Calculated properties

Q: What does r2SCAN, with independent particles give for tetragonal ScNbGe in P4/nmm?
A: The film's extinction coefficient k at 365 nm is 3.04 and the film's refractive index n at 365 nm is 2.37.

Q: What does r2SCAN, with independent particles give for tetragonal BaTi2As2O in P4/mmm?
A: The film's extinction coefficient k at 365 nm is 1.84 and the film's refractive index n at 365 nm is 2.90.